When the band of the O-H stretch of weakly hydrogen-bonded OH bonded to Si (2 modes per cell) at the reacting site before the step O-H* + O-MoOCl3* → (O)2MoOCl2* + HCl (earlier: MoOCl4 binds at O-H and loses Cl as HCl) on a-SiO$_2$ surface at a coverage of 4.1 OH/nm² (1.5 nm² cell) is calculated with DFT-PBEsol (remark: one small patch, and a learned potential made the glass), the mean length of the stretching bonds is 0.979 Å.
When the band of the W-O stretch of OH bonded to Ga and W (mixed with the bend of OH bonded to Ga and In; one mode per cell) at the reacting site before the step O-H* + O-WF5* → (O)2WF4* + HF (earlier: WF6 binds at O-H and loses F as HF) on a-InGaZnO$_4$ surface at a coverage of 6.9 OH/nm² (1.2 nm² cell) is calculated with rev-vdW-DF2 (remark: one small patch, and a learned potential made the glass), the mean length of the stretching bonds is 2.069 Å.
We ran DFT-PBEsol on the band of the symmetric Mo-O stretch of OH bonded to three Mo (one mode per cell) at the reacting site after the step H2O → OH* + H* (H2O dissociates at a bond to H) on O-covered Mo(110) (2×1, 0.5 ML, threefold hollows) (1.1 nm² cell) (remark: the product may have lower forms) and found that its mean length of the stretching bonds is 2.123 Å.
When the band of the Hf-Cl stretch of Cl bonded to Hf (the higher in wavenumber of 2 such; one mode per cell) at the reacting site after the step N-H* + HfCl4 → N-HfCl3* + HCl on aminated monoclinic HfO$_2$(001) with 3.8 bridging NH$_2$ and 3.8 bridging OH per square nanometre (1.1 nm² cell) is calculated with r2SCAN+rVV10 (remark: the product may have lower forms), the mean length of the stretching bonds is 2.347 Å and the Cartesian force constant between the bond's two atoms (along the bond) is 12.8 eV/Å².